DFT results

Q: What does r²SCAN+rVV10 give for a short-circuited TiN(001)/BaTiO$_3$(001)/TiN(001) heterostructure with BaTiO$_3$ in the tetragonal P4mm phase (17 cation planes thick, ending in TiO2, rock-salt TiN strained to fit the film, abrupt single-domain model, at the interface that the polarization points away from) (remark: not checked against measurements; the electrode is strained by up to 6.1%)?
A: The areal density of Ti(film)–Ti(electrode) contacts is 25.4 per nm², the d$_{min}$(film Ti–electrode Ti) is 2.93 Å and the mean Ti–Ti contact length across the film/electrode interface is 2.93 Å.